First-principles data

## TlGaS2 (space group I4/mcm), (110) surface
r2SCAN+rVV10 results
semilocal ionisation energy: 4.68 eV
semilocal electron affinity: 3.71 eV

## (001) TaS2Cl2 surface (space group C2/m)
r2SCAN+rVV10 results
semilocal ionisation energy: 5.40 eV
semilocal electron affinity: 4.01 eV

## (0001) TiCaBr6 surface (space group P312)
r2SCAN+rVV10 results
semilocal ionisation energy: 7.27 eV
semilocal electron affinity: 5.53 eV

## (110) half-Heusler CoHfSb surface
r2SCAN+rVV10 results
semilocal ionisation energy: 4.52 eV
semilocal electron affinity: 3.22 eV